DFT results

## dicalcium plumbide (Ca2Pb) (#62)
r2SCAN meta-GGA results
orientationally averaged coefficient of linear thermal expansion α_L at 300 K from fully quasiharmonic r²SCAN calculations: 17.7 ppm/°C
magnitude of negative relative to positive mode contributions to the thermal expansion coefficient at 300 K (r2SCAN): 5 %